The Cr interstitial (Cr_{i}) in zirconium (Zr) (P6_3/mmc, no. 194) was studied in optB86b-vdW on r2SCAN geometries (remark: not checked against measurements), where its heat of solution of Cr from bulk chromium equals 2.04 eV. Within optB86b-vdW on r2SCAN geometries, Ge substituting for Ru (Ge_{Ru}) in ruthenium monosilicide (RuSi) (Pm-3m, no. 221) (remark: not checked against measurements; may not be converged with the cell's size) is found to have a solution energy of Ge relative to bulk Ge and bulk Ru of 4.66 eV. Within PBE0-D3(BJ) on r2SCAN+rVV10 geometries, one Ne atom in amorphous phase of HfAl2O5 (lowest-energy solute site in one amorphous cell, centred 2.3 Å from the nearest atom of the solute-free host, minimum solute–host separation r(Ne–O) = 2.46 Å) (remark: not checked against measurements; a learned potential made the glass) is found to have a solution energy (relative to the free gas, negative if bound) of 0.65 eV. Ni substituting for Nb (Ni_{Nb}) in niobium disilicide (NbSi2) (P6_222, no. 180) (rich limits from the elemental reference phases or the onset of spontaneous vacancy formation, neglecting secondary compound phases) was studied in r2SCAN (remark: not checked against measurements), where its solution energy of Ni under Nb-rich conditions, relative to bulk Ni equals 2.66 eV and its solution energy of Ni under Si-rich conditions, relative to bulk Ni equals 1.05 eV.